formula & symmetry & case & functional & remark & result \\
\hline
3C-silicon carbide & F$\bar{4}$3m & $\mathrm{Nb_{C}}$, charge +3, Nb relaxed off the site, like an interstitial beside a vacancy, no free-carrier scattering, 1e20 defects/cm³ & PBEsol (partly with r2SCAN force constants) + T-matrix and Boltzmann transport & the same calculation in r2SCAN missed its lab check on dopants that give free carriers; the defect's scattering is probably a little low; may not be converged in the phonon mesh & lattice thermal conductivity at 300 K (with only the defect's force-constant change) 176 W/(m K) \\
Ir & Fm-3m & in tension along [210], other stresses relaxed & DFT-r2SCAN & past the first instability in r2SCAN & transverse strain (perpendicular to the load and to [001], at 8.8% tensile strain) -1.3 %; transverse strain (perpendicular to the load and to [001], at 10% tensile strain) -1.4 %; transverse strain (perpendicular to the load and to [001], at 11.2% tensile strain) -1.6 %; transverse strain (perpendicular to the load and to [001], at 12.5% tensile strain) -1.7 % \\
[RuOF$_4$(OH)]⁻ in aqueous solution & - & octahedral, singlet & B3LYP-D4/C-PCM with 12 explicit outer waters & a closed shell was kept, though an open one is lower & mean bond length from Ru to F 1.954 Å; mean bond length from Ru to oxo 1.631 Å; mean bond length from Ru to hydroxide 1.845 Å; number of hydrogen bonds donated to the outer waters 1; number of hydrogen bonds accepted from the outer waters 3 \\
ZrO$_2$ glass & - & one He atom, at one cell's lowest site, centred 2.38 Å from the nearest atom of the undisturbed glass, closest contact He to O 2.41 Å & rev-vdW-DF2 on r2SCAN+rVV10 geometries & not checked against measurements; a learned potential made the glass & solution energy (from the free gas, negative if bound) 0.20 eV \\
amorphous Al$_2$O$_3$ with 7.2 OH per 100 Å² of surface & - & MoO2Cl2 adsorbed on a full inhibitor layer of aniline (bound by aniline + OH* → C6H6N* + H2O; 4.5 per nm²), less one molecule per cell,, 1.11 nm² cell & transition-state theory on HSE06-D3(BJ)//r2SCAN+rVV10 & not checked against measurements; one patch of a glass that a learned potential made; the slab has a lower form; with estimated vibrations & log10 of the rate constant of molecular desorption in s⁻¹ (250 °C) 12.7 \\
gaseous ScH3⁻ & - & doublet, anion of: scandium trihydride & ωB97X-D3(BJ) & - & harmonic wavenumber (mode 1 of 6 in ascending order) 175 cm-1; harmonic wavenumber (mode 2 of 6 in ascending order) 478 cm-1; harmonic wavenumber (mode 3 of 6 in ascending order) 479 cm-1; harmonic wavenumber (mode 4 of 6 in ascending order) 1204 cm-1; harmonic wavenumber (mode 5 of 6 in ascending order) 1207 cm-1; harmonic wavenumber (mode 6 of 6 in ascending order) 1267 cm-1 \\
oxygen ingress at the Al/Ni-terminated (110) face of NiAl & - & the most weakly bound atom of an adsorbed layer of 10.0 O atoms/nm² (7 per cell), with the others left on the surface, from its most stable site on the surface to that up to 2.15 Å deep & rev-vdW-DF2 & not checked against measurements; the saddle leads to a state with another adatom moved & overall barrier (without zero-point energy) 1.77 eV; zero-point correction to the barrier -0.02 eV; rate prefactor (300 °C) 6.6e+12 s⁻¹ \\
cyclo[C(CHCH$_2$)CHCHCHCH]* → cyclo[C(CCH$_2$)CHCHCHCH]* + H* on Ni-terminated δ-Ni$_2$Si(100) (axes b < a < c) & - & - & harmonic transition-state theory on RPBE//rev-vdW-DF2 & - & log10 of the forward rate constant in s⁻¹ (200 °C) 0.6; log10 of the forward rate constant in s⁻¹ (300 °C) 2.7; log10 of the forward rate constant in s⁻¹ (400 °C) 4.3; log10 of the backward rate constant in s⁻¹ (300 °C, per site at unit coverages) 10.3 \\
C & Fd-3m & F on C's site, charge -1, spin 1, about C3v symmetry, nucleus: C with 4 C at 1.52 to 1.55 Å, 2.33 Å from the atom with the most spin, mean of 3 alike & DFT-HSE06 & - & isotropic ¹³C hyperfine coupling a 19.0 MHz; axial ¹³C hyperfine coupling b (A∥ = a + 2b) 1.95 MHz; net spin on the atom (in its Voronoi cell) 0.032 electrons; net s spin on the atom (in its PAW sphere) 0.005 electrons; net p spin on the atom (in its PAW sphere) 0.018 electrons \\
amorphous Si$_3$N$_4$ surface with 4.3 NH$_2$ nm⁻² and 4.3 NH nm⁻² & - & reaction N-H* + BCl3 → N-BCl2* + HCl, 1.16 nm² cell, gas at 10 Pa & transition-state theory on ωB97M-V//r2SCAN+rVV10 & r2SCAN+rVV10 missed its lab check on sticking probabilities; its edge-sharing tetrahedra may be unusually reactive; one patch of a glass that a learned potential made; the adsorbed by-product has given its proton to another atom; the slab has a lower form & log10 of the reverse rate constant in s⁻¹ (250 °C) 10.4 \\
I⁺ fragment ion production via e⁻ + GaHI → GaH + I⁺ + 2e⁻ in the gas phase & - & - & r2SCAN-D4//ωB97X-D3(BJ) & not checked against measurements & thermochemical threshold energy at 0 K 12.37 eV \\
wurtzite GaN with Zn on 12.5% of the cation sites and Hf on 12.5% of the cation sites & - & stress-free, one quasi-random Ga36Zn6Hf6N48 cell, uniform polarization reversal through the layered hexagonal structure & DFT-PBEsol & not checked against measurements & switching barrier 295.9 meV per formula unit; energy of the reversed state relative to the start, with the dopants left in place -3.4 meV per formula unit; spontaneous polarization (half the charge switched along c) 124.8 μC/cm² \\
Y-doped wurtzite Al$_{0.75}$Sc$_{0.25}$N with Y on 2.08% of cation sites & - & stress-free, one quasi-random Al35Sc12YN48 cell, single domain & DFT-PBEsol & the same calculation in r2SCAN+rVV10 missed its lab check & piezoelectric constant d33 18.7 pm/V; piezoelectric constant d31 -7.0 pm/V; piezoelectric constant d15 -3.2 pm/V; piezoelectric constant d33,f of a clamped film (along c) 10.64 pm/V \\
gas-phase ion-pair formation e⁻ + RuMeF → RuMe⁺ + F⁻ + e⁻ & - & - & ωB97M-V//ωB97X-D3(BJ) & not checked against measurements; a ground state's spin is unsure & thermochemical threshold energy at 0 K 8.71 eV \\
m-HfO$_2$($\bar{1}$11) chlorinated to 9.2 Cl per nm² & - & reaction Hf* + N2H4(g) → Hf(N2H4)* at a top Hf atom (originally bonded to 4 O and 3 Cl), 1.31 nm² cell & ωB97M-V//r2SCAN+rVV10 & not checked against measurements; includes the strain of a crowded layer; may include a rearrangement of the surface & reaction energy of the ligand's uptake -1.77 eV \\
wurtzite AlN co-doped with Mg (25% of cation sites) and Ta (12.5% of cation sites) & - & stress-free, one quasi-random Al30Mg12Ta6N48 cell & DFT-r2SCAN & - & static permittivity perpendicular to c (at fixed strain) 8.89; static permittivity along c (at fixed strain) 11.18 \\
amorphous InGaZnO4 of low density (4.75 g/cm³) & - & In atom (bonded to 5 O at 2.04 to 2.27 Å), defect-free, quenched sample 4 & LAK on r2SCAN geometries & such values missed their lab check, which had only other elements; a learned potential made the glass & quadrupole coupling C_Q of ¹¹⁵In 240 MHz \\
gas-phase dissociation InMe3(NCMe) → InMe3 + MeCN & - & NCMe: acetonitrile & r2SCAN-D4//ωB97X-D3(BJ) & not checked against measurements & bond dissociation energy at 0 K 0.47 eV \\
Mg/1T-ZrS$_2$ monolayer with one upper-face S monovacancy (one Mg atom, no substrate) & - & - & rev-vdW-DF2 on r2SCAN+rVV10 geometries & the same calculation in r2SCAN+rVV10 missed its lab check; a site away from the opening is lower & binding energy (at its deepest site, against the free atom, positive if bound) 1.45 eV; energy relative to an adatom on the pristine sheet (at its deepest site) 0.26 eV \\
bare Ru(0001) & - & reaction Hf(MeCp)2Me(OMe) → Hf(MeCp)2(OMe)* + Me* (Hf(MeCp)2Me(OMe) = methoxo(methyl)bis(methylcyclopentadienyl)hafnium) at a full inhibitor layer of butanal (bound by butanal → C4H7O* + ½ H2; 3.8 per nm²), 1.57 nm² cell & r2SCAN+rVV10 & not checked against measurements; a product has no bond to the surface, and might desorb & reaction energy (from the separated reactants to the adsorbed products) 0.01 eV \\
bare Si(001)-2×1 & - & band of the Si-C stretch of CH3 bonded to Si (mixed with the wag of SiH2 bonded to C and Ge; one mode per cell) at the reacting site after the step SiH3CH3(g) → SiH2CH3* + H* (at the two atoms of one dimer (bare Si and bare Ge)), 2.4 nm² cell & r2SCAN+rVV10 & not checked against measurements; this method's intensities are noisy on Si and Ge, and weak ones by twofold or more; the product may have lower forms & infrared intensity (per cell, field normal to the surface) 13 km/mol \\
polar orthorhombic (Pca21) Hf0.5Zr0.5O2 with C on 6.25% of the cation sites & - & stress-free, one quasi-random Hf15Zr15C2O64 cell, single domain, axis 1 the long one and 3 along the polarization as counted from fluorite & DFT-PBEsol & not checked against measurements & elastic constant C11 338 GPa; elastic constant C22 348 GPa; elastic constant C33 360 GPa; elastic constant C23 122 GPa; elastic constant C13 112 GPa; elastic constant C12 128 GPa \\
free pair of neutral tantalum and bismuth atoms & - & lowest electronic state found, relative to the separate atoms & scalar-relativistic LDA & not checked against measurements; lacks spin-orbit coupling, which matters here & interaction energy (1.2 Å apart) 146.2 eV; interaction energy (1.3 Å apart) 96.24 eV; interaction energy (1.4 Å apart) 62.98 eV; interaction energy (1.5 Å apart) 41.03 eV; interaction energy (1.6 Å apart) 26.41 eV; interaction energy (1.8 Å apart) 9.288 eV \\
antiperovskite La3AlN & Pm-3m & r2SCAN structure & DFT-HSE06 & without dispersion, so weakly bound layers or chains may lie too far apart & product ρλ of resistivity and mean free path (constant mean free path) 24.8 ×10⁻¹⁶ Ω m² \\